At the TASK level, Hf₄PdC₃ [P6₃/mmc] shows a theoretical bandgap of 0.00 eV.
At the r²SCAN level, Na₂BeSnS₄ [I4̄] shows a theoretical bandgap of 2.90 eV.
According to r2SCAN+rVV10, Rb₂Sn₃O₇ [Pnma] has a theoretical bandgap of 2.42 eV.
At the HSE06 level, dolomite-type barium titanium borate shows a theoretical bandgap of 4.24 eV.
At the r²SCAN level, Hg₂NiTeO₆ [R3̄] shows a theoretical bandgap of 0.51 eV.
At the HSE06 level, Rb2AgNbSe4 [Fddd] shows a theoretical bandgap of 2.60 eV.
According to r²SCAN, NaSi₂N₃ [Cmc2₁] has a theoretical bandgap of 4.94 eV.
At the HSE06 level, ZnSc₃N₂ [P6₃/mmc] shows a theoretical bandgap of 0.00 eV.